DFT results

formula	symmetry	system	theory	result
rhombohedral Sr2SeI2	R-3m	-	rVV10	wavenumber of the lowest-lying optical phonon at the Brillouin zone centre (negative if imaginary) 46.63 1/cm
CdSnSeTe	-	freestanding sheet	DFT-r2SCAN	wavenumber of the lowest-lying optical phonon at the Brillouin zone centre (negative if imaginary) 17.44 1/cm
trigonal In3Al3N4As2	P3m1	-	PET-OMat-S (machine-learned potential)	wavenumber of the lowest-lying optical phonon at the Brillouin zone centre (negative if imaginary) 21.76 1/cm
tetragonal Li2CN2	I4/mmm	(001)-plane biaxial strain: +1%	DFT-PBEsol	wavenumber of the lowest-lying optical phonon at the Brillouin zone centre (negative if imaginary) 286.6 1/cm; one-third of the trace of the high-frequency dielectric tensor 2.743; mean long-wavelength refractive index 1.656; refractive index difference n_e − n_o 0.450